DFT results

* tetragonal rubidium lithium fluoride RbLi2F3 [I4/mmm, No. 139], (100) slab, d_slab = 9.6 Å: HSE06 electron affinity (EA) 0.76 eV